DFT results

InGaZnO$_{4}$ (amorphous, low density, 5.24 g/cm³), 96 O atoms, defect-free, quenched sample 8 | r2SCAN meta-GGA (remark: not checked against measurements; a learned potential made the glass) | site-averaged O 1s binding energy shift ΔE$_{B}$ without final-state effects for the 12 atoms with a first coordination shell of 2 Ga and 1 Zn, relative to the overall O average: 0.14 eV | site-averaged O 1s binding energy shift ΔE$_{B}$ without final-state effects for the 5 atoms with a first coordination shell of 1 Ga and 2 Zn, relative to the overall O average: -0.35 eV | site-averaged O 1s binding energy shift ΔE$_{B}$ without final-state effects for the 3 atoms with a first coordination shell of 1 Ga and 3 Zn, relative to the overall O average: 0.17 eV | site-averaged O 1s binding energy shift ΔE$_{B}$ without final-state effects for the 12 atoms with a first coordination shell of 2 In and 1 Ga, relative to the overall O average: -0.02 eV | site-averaged O 1s binding energy shift ΔE$_{B}$ without final-state effects for the 7 atoms with a first coordination shell of 2 In and 1 Zn, relative to the overall O average: -0.35 eV | site-averaged O 1s binding energy shift ΔE$_{B}$ without final-state effects for the 6 atoms with a first coordination shell of 2 In and 2 Zn, relative to the overall O average: 0.10 eV